PBE run on Ge1 N8 Si5 in Pm, -3.6% (001) biaxial strain finished: E_strained − E_unstrained = 40.88 meV/atom, average in-plane stress (tensile positive) = -17.06 GPa
MACE-MPA-0+D3(BJ) (machine-learned potential) run on Mo3 S4 Se4 W1 in Cm, ε = +4.5% along [001], all other strain components zero finished: E_strained − E_unstrained = 17.62 meV/atom, σ_uniaxial (tensile > 0) = 6.354 GPa
LDA run on 1T-HfS2 in P-3m1, -3.6% (0001) biaxial strain finished: E_strained − E_unstrained = 32.99 meV/atom, average in-plane stress (tensile positive) = -7.390 GPa
AM05 run on Ga1 Ge1 Li1 in P6_3mc, -2% (0001) biaxial strain finished: E_strained − E_unstrained = 7.064 meV/atom, average in-plane stress (tensile positive) = -3.469 GPa
MACE-MPA-0+D3(BJ) (machine-learned potential) run on Mg1 O4 Zn3 in Pmm2, -1.5% (001) biaxial strain finished: E_strained − E_unstrained = 1.727 meV/atom, average in-plane stress (tensile positive) = -1.561 GPa
PET-MAD-S 1.6 (machine-learned potential) run on C1 Na2 Ni2 S1 in P4mm, +1% (001) biaxial strain (remark: doubtful: it relaxed to a cell whose proportions differ from the given one's by over 8%) finished: E_strained − E_unstrained = 1.917 meV/atom, average in-plane stress (tensile positive) = 1.389 GPa
GFN1-xTB (tight binding) run on body-centered cubic Nb, +2% (001) biaxial strain finished: E_strained − E_unstrained = 6.523 meV/atom, average in-plane stress (tensile positive) = 2.492 GPa
SevenNet-0 (machine-learned potential) run on Os2 Si2 Th1 in I4/mmm, +3% uniaxial deformation along [001] finished: E_strained − E_unstrained = 6.649 meV/atom, σ_uniaxial (tensile > 0) = 3.980 GPa